[r²SCAN+D3(BJ)] CaThI4Br2 in C2: highest zone-center phonon frequency of the computed cell = 208.2 cm⁻¹, alloy formation enthalpy from the C2/m parent compounds CaThI₆ and CaThBr₆ = 9.182 meV atom⁻¹
[PBEsol] cesium cadmium zirconium oxide Cs₂CdZrO₄ in I4̄: highest zone-center phonon frequency of the computed cell = 732.0 cm⁻¹
[r2SCAN] AlInAg₂S₂Se₂ in C2: highest zone-center phonon frequency of the computed cell = 423.3 cm⁻¹
[HISS] Ga₂Ag₂TeSe₃ in C2: highest zone-center phonon frequency of the computed cell = 247.1 cm⁻¹
[r²SCAN+D3(BJ)-ATM] BaTaNO2 in P4mm: highest zone-center phonon frequency of the computed cell = 926.5 cm⁻¹
[r2SCAN] CaPAs in P21/m: highest zone-center phonon frequency of the computed cell = 401.1 cm⁻¹
[HSE06] Zn₂CdSeS₂ in Cc: highest zone-center phonon frequency of the computed cell = 311.9 cm⁻¹, alloy formation enthalpy from the Cc parent compounds CdZn₂Se₃ and CdZn₂S₃ = 4.525 meV atom⁻¹
[MACE-MPA-0 (machine-learned potential)] Bi₂CaBaO₄I₂ in Amm2: highest zone-center phonon frequency of the computed cell = 521.0 cm⁻¹, alloy formation enthalpy from the Cmcm parent compounds CaBiO₂I and BaBiO₂I = 14.83 meV atom⁻¹
[PBEsol] CdPb₃Te₂S₂ in Pmmm: highest zone-center phonon frequency of the computed cell = 153.0 cm⁻¹
[PBEsol] Ga₂In₂As₂PSb in Cmm2: highest zone-center phonon frequency of the computed cell = 305.6 cm⁻¹, alloy formation enthalpy from the Cmm2 parent compounds In₂Ga₂P₃Sb and In₂Ga₂As₃Sb = 2.510 meV atom⁻¹
[r2SCAN] Sn₂Pb₂SeSTe₂ in Pm (remark: doubtful: the cells may differ in a second way, such as a distortion that only some of them made, so their differences needn't come from the stated change): highest zone-center phonon frequency of the computed cell = 175.0 cm⁻¹
[r2SCAN] cubic ZrBaO₃ in Pm3̄m: highest zone-center phonon frequency of the computed cell = 800.4 cm⁻¹